| crystal | space group | case | functional | remark | formation energy [eV] |
|---|---|---|---|---|---|
| monoclinic Sr$_{3}$YIr$_{8}$ | #8 | neutral Ir vacancy (VIr) (site 3 of 4), 36-atom cell, from the pure elements | PBEsol | - | 1.53 |
| hexagonal SrBi$_{2}$O$_{6}$ | #193 | neutral Li in an interstitial position (Li$_{i}$), 36-atom cell, from the pure elements | HSE06 | doubtful: it includes the strain energy of another functional's geometry | -2.31 |
| cubic Ti$_{3}$Ga$_{2}$N | #213 | neutral N vacancy (VN), 24-atom cell, from the pure elements | r2SCAN+SOC | - | 4.39 |
| monoclinic Cu$_{3}$Si (tricopper silicide) | #12 | neutral Cu vacancy (VCu) (site 2 of 3), 32-atom cell, Cu-rich | r2SCAN | - | 0.70 |